1. Cu₂CoSiO₅ (P2₁, #4): r2SCAN+U heat of formation -1.52 eV/atom
2. ScCrTeO₆ (P3̄1c, #163): r2SCAN meta-GGA (remark: without LO-TO splitting) top zone-centre optical mode 748 cm^-1
3. Ge₂TeSe (R3̄m, #166), gap: own, wavelength: 248, period: 100, width: 30, height: 150: Meep, on r2SCAN wire-grid PER at 248 nm 13.1 dB, transmission of the wire grid at 248 nm 45 %
4. Ba3Ag3Zn (C2/m): r2SCAN meta-GGA net spin moment 0.00 μB per atom
5. Mg4VO5 (I4/m): r2SCAN meta-GGA heat of formation -2.81 eV/atom
6. Pr₂C₂H (C2/c, #15): r2SCAN meta-GGA atomic volume 18.3 Å^3/atom
7. PbGeO₃ (lead metagermanate) (R3̄, #148): HSE06 hybrid DFT computed band gap Eg 3.85 eV [experimental value: PbGeO3 (phase not stated): optical gap = 3.94 eV (powder, nanostructure, flower-like microstructures of nanorods 100-300 nm wide, optical absorption edge)]
8. Bi3AsTe6 (R3m): optB86b-vdW net spin moment 0.00 μB per atom